r2SCAN+rVV10 run on one H atom on free-standing monolayer 1H-MoS2 with O in place of one S of the upper face, at the TS for diffusion through the layer finished: calculated gap between the filled and empty levels at Γ (in a periodic sheet of 81 atoms) = 0.19 eV
r2SCAN+rVV10 run on lone NH3 molecule on free-standing 2D h-BN with an 16-atom vacancy of four rings in a pyrene arrangement, the pore rim of 10 atoms each carrying one H, penetration transition state, optimized defect has two distinct faces, one denoted upper finished: calculated gap between the filled and empty levels at Γ (in a periodic sheet of 122 atoms) = 4.92 eV
r2SCAN+rVV10 run on one H atom on free-standing monolayer h-BN with a four-atom hole (one N and its three neighbours), where it lands (remark: bonds of the sheet break open) finished: calculated gap between the filled and empty levels at Γ (in a periodic sheet of 68 atoms) = 1.11 eV
r2SCAN+rVV10 run on one S atom on free-standing monolayer 1H-MoS2 with O in place of one S of the upper face, at the transition state for passing through (remark: bonds of the sheet break open; the guest pulls one of the sheet's atoms from its place; changing places with one of the sheet's atoms may be far easier) finished: calculated gap between the filled and empty levels at Γ (in a periodic sheet of 81 atoms) = 0.91 eV